Computed values

The reaction Hf(NMe2)4 → C8H23HfN4* + H* (by C-H scission; Hf(NMe2)4 = tetrakis(dimethylamido)hafnium) at a full inhibitor layer of butanethiol (bound by BuSH → C4H9S* + ½ H2; 5.7 per nm²) on clean (0001) surface of ruthenium (surface cell area 1.57 nm²) was studied in rev-vdW-DF2//r²SCAN+rVV10 (remark: not checked against measurements; a surface atom is drawn up, over an unknown barrier; from a constrained structure, not a true saddle), where its transition-state energy (relative to the separated reactants) equals 4.79 eV, its activation barrier (from the adsorbed state) equals 5.28 eV and its shift of the transition-state energy by the inhibitor (inhibited less uninhibited surface, each at its best site) equals 7.63 eV. The reaction N-H* + Ru(EtCp)2 → N-Ru(EtCp)* + EtCpH (Ru(EtCp)2 = bis(ethylcyclopentadienyl)ruthenium) at a full inhibitor layer of acetic acid (bound by AcOH + NH2* → C2H3O2* + NH3; 4.3 per nm²), less one molecule per cell, on a-Si3N4 with 4.3 NH2/nm² and 4.3 NH/nm² (surface cell area 1.16 nm²) was studied in r²SCAN+rVV10 (remark: not checked against measurements; a spectator ligand has slipped on or left its metal; an unconfirmed saddle; its edge-sharing tetrahedra may be unusually reactive; one patch of a glass that a learned potential made; the slab has a lower form), where its transition-state energy (relative to the separated reactants) equals 2.22 eV, its activation barrier (from the adsorbed state) equals 3.19 eV and its shift of the transition-state energy by the inhibitor (inhibited less uninhibited surface, each at its best site) equals 0.60 eV.